Computed values

- rhombohedral Hf3N5Ti2 (R-3m): PBE density of states within about 0.2 eV of the Fermi level 0.325 states/eV per atom